Calculated properties

orthorhombic Sr4Pd3Cu in Pmm2, No. 25 / r²SCAN / absorption of a small sphere in water (400 to 700 nm): 26 μm²/μm³ / absorption of a small sphere in water (700 to 1350 nm): 8.2 μm²/μm³
WNi2Rh in Pmmn / r²SCAN / absorption of a small sphere in water (400 to 700 nm): 7.0 μm²/μm³ / absorption of a small sphere in water (700 to 1350 nm): 2.7 μm²/μm³
trigonal HfZrBiSb in P-3m1, No. 164 / r2SCAN+rVV10 / absorption of a small sphere in water (400 to 700 nm): 13 μm²/μm³ / absorption of a small sphere in water (700 to 1350 nm): 5.5 μm²/μm³
monoclinic RhZn13 in C2/m, No. 12 / r²SCAN / absorption of a small sphere in water (400 to 700 nm): 8.5 μm²/μm³ / absorption of a small sphere in water (700 to 1350 nm): 3.6 μm²/μm³
rhombohedral Sc2IrZn16 in R3m, No. 160 / r²SCAN / absorption of a small sphere in water (400 to 700 nm): 13 μm²/μm³ / absorption of a small sphere in water (700 to 1350 nm): 4.6 μm²/μm³
tetragonal Ti5NbGa4 in P4/mmm, No. 123 / r²SCAN / absorption of a small sphere in water (400 to 700 nm): 14 μm²/μm³ / absorption of a small sphere in water (700 to 1350 nm): 4.1 μm²/μm³
MnIr7 in Fm-3m / r²SCAN / absorption of a small sphere in water (400 to 700 nm): 8.3 μm²/μm³ / absorption of a small sphere in water (700 to 1350 nm): 2.1 μm²/μm³
Mg2RhIn3 in Pmma / r²SCAN / absorption of a small sphere in water (400 to 700 nm): 12 μm²/μm³ / absorption of a small sphere in water (700 to 1350 nm): 4.2 μm²/μm³
orthorhombic Pd2InSn in Pmmn, No. 59 / r²SCAN / absorption of a small sphere in water (400 to 700 nm): 19 μm²/μm³ / absorption of a small sphere in water (700 to 1350 nm): 5.8 μm²/μm³
rhombohedral RhPt2Au in R-3m, No. 166 / r²SCAN / absorption of a small sphere in water (400 to 700 nm): 13 μm²/μm³ / absorption of a small sphere in water (700 to 1350 nm): 2.7 μm²/μm³
tetragonal Sr2Ag4SbAs3 in P-4m2, No. 115 / r²SCAN / absorption of a small sphere in water (400 to 700 nm): 16 μm²/μm³ / absorption of a small sphere in water (700 to 1350 nm): 10 μm²/μm³
orthorhombic Nb3NiC in Cmcm, No. 63 / r²SCAN / absorption of a small sphere in water (400 to 700 nm): 13 μm²/μm³ / absorption of a small sphere in water (700 to 1350 nm): 4.1 μm²/μm³